First-principles data

Crystal  Space group  Method  Remark  Formation energy [eV per atom]
SnAg2TeO6  R3  LDA  doubtful: it includes the strain energy of another functional's geometry  -1.16
ZrIrBi  F-43m  r²SCAN  -  -0.80